Simulation summary

HSE06 on r2SCAN geometries gives an O atom (bonded to 1 In and 2 Ga at 1.86 to 2.15 Å) in underdense amorphous InGaZnO4 of density 4.75 g/cm³ (quenched sample no. 1, free of defects) (remark: such values missed their lab check; a learned potential made the glass) an oxygen-17 quadrupolar coupling C_Q of 4.67 MHz. r²SCAN predicts that an O atom (bonded to 1 In, 1 Ga and 1 Zn; to 1 In, 1 Ga and 2 Zn without the defect; 1.81 Å from the defect) at an O vacancy holding two H (charge +2; as one H on metal and a hydroxyl; the missing O was bonded to 1 In, 1 Ga and 2 Zn; nearest metals In at 2.0 Å, Zn at 2.2 Å, Zn at 2.4 Å, Ga at 2.6 Å and Zn at 3.5 Å) in amorphous In-Ga-Zn oxide (In:Ga:Zn = 1:1:2) (remark: such values missed their lab check; a learned potential made the glass; includes a lasting rearrangement of the glass) has an oxygen-17 quadrupolar coupling C_Q of 3.19 MHz and a quadrupole asymmetry parameter η of 0.66. LAK on r2SCAN geometries gives an O atom (neighbours Ga at 1.84 Å (which has 4 O), Ga at 1.90 Å (4 O), In at 2.13 Å (5 O); 3.38 Å from the defect) at an O vacancy holding one H (charge -1; as H on metal; the missing O was bonded to 3 In and 1 Ga; nearest metals Ga at 2.3 Å, In at 2.3 Å, In at 2.4 Å, In at 2.5 Å and Zn at 3.1 Å) in a-InGaZnO (In:Ga:Zn = 1:2:1) (remark: such values missed their lab check; a learned potential made the glass; it may ionize in a larger cell; metals trap two of the electrons, and in HSE06 such forms are almost never as stable as charge +1; includes a lasting rearrangement of the glass) an oxygen-17 quadrupolar coupling C_Q of 5.35 MHz and a quadrupole asymmetry parameter η of 0.37. r²SCAN gives an O atom (bonded to 2 In and 1 Ga; to 2 In and 2 Ga without the defect; 2.58 Å from the defect) at an O vacancy holding one H (charge -1; as H on metal; the missing O was bonded to 1 In, 1 Ga and 2 Zn; nearest metals Ga at 1.5 Å, In at 1.9 Å, Zn at 2.2 Å, In at 3.0 Å and In at 3.6 Å) in a-InGaZnO (In:Ga:Zn = 2:1:2) (remark: such values missed their lab check; a learned potential made the glass; metals trap two of the electrons, and in HSE06 such forms are almost never as stable as charge +1) an oxygen-17 quadrupolar coupling C_Q of 4.39 MHz and a quadrupole asymmetry parameter η of 0.06. r²SCAN gives an O atom (bonded to 3 In; 1.61 Å from the defect) at interstitial H (charge -1; as a hydroxyl; nearest metals In at 2.8 Å, In at 2.8 Å, In at 2.9 Å, In at 3.0 Å and In at 3.1 Å) in a-InGaZnO (In:Ga:Zn = 2:1:1) (remark: such values missed their lab check; a learned potential made the glass; it may ionize in a larger cell; metals trap two of the electrons, and in HSE06 such forms are almost never as stable as charge +1; includes a lasting rearrangement of the glass; the sign means little, as η is near 1) an oxygen-17 quadrupolar coupling C_Q of -2.67 MHz and a quadrupole asymmetry parameter η of 0.93. HSE06 on r2SCAN geometries predicts that an O atom (bonded to 3 Ga; 2.61 Å from the defect) at interstitial H (charge +1; as a hydroxyl; nearest metals Ga at 2.4 Å, Ga at 2.4 Å, Ga at 2.7 Å, Ga at 2.7 Å and Ga at 2.7 Å) in Ga2O3 with an amorphous structure (remark: such values missed their lab check; a learned potential made the glass) has an oxygen-17 quadrupolar coupling C_Q of 5.70 MHz.